## AuSrAs (P-6m2), (11-20) facet, 6.7 Å thin film
DFT (PBEsol) results
computed energy gap: 0.00 eV

## Al7Ag2Mg3 (R-3m), neutral aluminum on the silver site (Al(Ag)), 48-atom simulation cell
DFT-LDA results
DOS near E_F (about ±0.4 eV): 0.347 states/eV per atom

## TaNbNi8Al2 (P-4m2)
DFT-LDA results
computed energy gap: 0.00 eV

## Fe5Al2 (R-3m)
hybrid DFT (HSE06) results
net magnetic moment μ: 1.90 μB per atom

## CoTeBr (C2/m), sheet, 2 layers
N12-SX results
computed energy gap: 1.72 eV

## AgPd4Sr (F-43m)
DFT-LDA results
remark: doubtful: it includes the strain energy of another functional's geometry
E_form: -0.28 eV per atom

## RhCaSiN (P4/nmm)
DFT (PBEsol) results
computed energy gap: 0.00 eV

## Hf5Si3 (P63/mcm), bismuth on the silicon site (Bi(Si)), 1 out of 12
hybrid DFT (HSE06) results
ΔE_sub: 2.12 eV